Simulation summary

SevenNet-0 (machine-learned potential) run on Al8NP7 [P-4m2], neutral v_N, 64-atom cell, chemical potentials of the pure elements finished: formation energy E_f = 3.6 eV
optB86b-vdW run on AgCuSb [P4/nmm], Pb substituting for Sb, 1 in 8 (remark: doubtful: it includes the strain energy of another functional's geometry) finished: substitution energy E_sub = 0.3 eV